Calculated properties

Ru2Ni (I4/mmm) / HSE03+SOC / density of states within about 0.2 eV of the Fermi level 0.956 states/eV per atom / mean Fermi velocity 4.415 10⁵ m/s
Ta2CN (No. 164) / OFR2 / density of states within about 0.2 eV of the Fermi level 0.458 states/eV per atom
CuRuHf2 (No. 123) / DFT-r2SCAN / density of states within about 0.2 eV of the Fermi level 0.652 states/eV per atom / mean Fermi velocity 3.751 10⁵ m/s / Drude plasma energy (mean over directions) 4.455 eV / Drude plasma energy (in the basal plane) 4.468 eV / Drude plasma energy (along c) 4.431 eV / resistivity times mean free path, ρλ (mean over directions) 11.53 10⁻¹⁶ Ω m²
AlB2-type Zn2Sc / OFR2 / density of states within about 0.2 eV of the Fermi level 0.631 states/eV per atom / mean Fermi velocity 5.036 10⁵ m/s
Hf2CS (No. 160) / DFT-PBEsol (remark: doubtful: the average over energy may be far from the value at the Fermi level itself, and can even change the other way) / density of states within about 0.2 eV of the Fermi level 0.107 states/eV per atom
YZr2N3 (I4/mmm), +0.5% biaxial strain in the (001) plane / DFT-PBEsol / density of states within about 0.2 eV of the Fermi level 0.270 states/eV per atom / energy relative to the unstrained cell 1.047 meV/atom / mean in-plane stress, positive in tension 2.671 GPa
Zn2GaAl (C2/m), at 4 GPa / HISS / density of states within about 0.2 eV of the Fermi level 0.252 states/eV per atom / mean Fermi velocity 15.73 10⁵ m/s
Ti3MoAl2 (P4/mmm), on the lattice of Ti3MoGa2 / DFT (LDA) / density of states within about 0.2 eV of the Fermi level 0.659 states/eV per atom
WHfCS (No. 187) / r2SCAN+SOC / density of states within about 0.2 eV of the Fermi level 0.380 states/eV per atom
niobium(II) sulfide (No. 194), B4-type starting model / DFT (LDA) (remark: doubtful) / density of states within about 0.2 eV of the Fermi level 1.057 states/eV per atom
RhMoNb2 (No. 225) / DFT-PBEsol / density of states within about 0.2 eV of the Fermi level 1.057 states/eV per atom / mean Fermi velocity 3.497 10⁵ m/s / shear modulus (Hill average) 83.91 GPa / Young's modulus (Hill average) 225.1 GPa / elastic constant C11 346.5 GPa / elastic constant C12 181.4 GPa
CrB-type YSi (Cmcm) / OFR2 / density of states within about 0.2 eV of the Fermi level 0.505 states/eV per atom / mean Fermi velocity 4.404 10⁵ m/s
ruthenium oxide (No. 136), +1% (110) biaxial strain / DFT (LDA) / density of states within about 0.2 eV of the Fermi level 0.588 states/eV per atom / energy relative to the unstrained cell 4.382 meV/atom / mean in-plane stress, positive in tension 7.240 GPa
TiNb3C4 (Pm-3m), on the lattice of Nb3CrC4 / DFT-HSE06 / density of states within about 0.2 eV of the Fermi level 0.286 states/eV per atom
vanadium aluminium carbide MAX phase (No. 194), uniaxially strained by +4.5% along [1-100], zero transverse strain / optB88-vdW / density of states within about 0.2 eV of the Fermi level 0.643 states/eV per atom / energy relative to the unstrained cell 23.25 meV/atom / uniaxial stress, positive in tension 12.73 GPa
InPdTiMg (No. 99), constrained to the MgTiCuIn lattice / DFT-r2SCAN / density of states within about 0.2 eV of the Fermi level 0.793 states/eV per atom / mean Fermi velocity 3.165 10⁵ m/s / Drude plasma energy (mean over directions) 4.223 eV / Drude plasma energy (in the basal plane) 3.805 eV / Drude plasma energy (along c) 4.955 eV / resistivity times mean free path, ρλ (mean over directions) 13.32 10⁻¹⁶ Ω m²